DFT results

1. initially bare Cu(111), then modified (added F: 6.1 per nm²), recoil ejection of CuF from the surface, kick along the outward normal to the group CuF as a whole with ligands that it shared with its neighbours, which has 9 Cu-Cu and 2 F-Cu bonds to the surface and whose Cu lies 1.44 Å below the highest atom, 0.66 nm² cell at 0 K, one trajectory after a recoil of 5.356 eV: r²SCAN molecular dynamics (remark: may be off, as the trajectory didn't conserve energy well) normal kinetic energy of CuF at 145.53 fs 1.11 eV, normal kinetic energy of CuF at 181.49 fs 0.83 eV, normal kinetic energy of CuF at 217.45 fs 0.68 eV